According to the Boltzmann equation for a metal (on r²SCAN's electron-phonon coupling, with PBEsol's spin-orbit correction), Sr₂Ir₂Sn (Immm) (spin-orbit: if heavy) has a phonon-limited resistivity at 300 K of 47.83 μΩ cm, a phonon-limited resistivity at 300 K along the best direction in r2SCAN, with any correction for spin-orbit coupling of 30.86 μΩ cm, a ratio of the highest to the lowest resistivity by direction in r2SCAN, with any correction for spin-orbit coupling of 5.14, a mean free path of electrons at 300 K in r2SCAN, with any correction for spin-orbit coupling of 5.1 nm, a Drude lifetime of the electrons at 300 K in r2SCAN, with any correction for spin-orbit coupling of 9.8 fs and a resistivity at 300 K of a square wire 8 nm wide in r2SCAN, with any correction for spin-orbit coupling of 47.2 μΩ cm. At the phonons alone in r²SCAN, at 300 K level, ScNi2Ge (Fm-3m) (spin-orbit: if heavy) shows a phonon-limited resistivity at 300 K of 97.61 μΩ cm and a mean free path of electrons at 300 K in r2SCAN, with any correction for spin-orbit coupling of 1.5 nm.